Simulation summary

With r2SCAN with the gap of HSE06, with independent particles, we obtain for rhombohedral Li2Te2V [R-3m, no. 166] a film's extinction coefficient k at 193 nm of 1.86 and a film's refractive index n at 193 nm of 2.22.
With r²SCAN, we obtain for orthorhombic B2Ba3FLiNb2O11 [Amm2, no. 38] a bulk modulus of 109 GPa.
Calculations on orthorhombic CuO2Pd [Pmna, no. 53] with r2SCAN+U yield a shear modulus of 38 GPa and a Young's modulus of 107 GPa.
With r2SCAN+D4, we obtain for trigonal Ag4Li2Te3 [P-3m1, no. 164] a formation energy of -0.4 eV per atom.
Calculations on TlPaO3 [Pm-3m] with HSE06 yield a calculated least direct gap of 4.20 eV.
With phonons alone in r2SCAN, at 300 K, we obtain for rhombohedral CdLa6Y [R32, no. 155] a mean free path of electrons at 300 K in r2SCAN of 1.0 nm.
Calculations on rhombohedral LuSe2V [R-3m, no. 166] with r²SCAN yield a shear modulus of 40 GPa and a Young's modulus of 103 GPa.
Calculations on CsScP2Se6 [P312] with DD-r2SCANH with spin-orbit coupling yield a calculated band gap of 3.7 eV.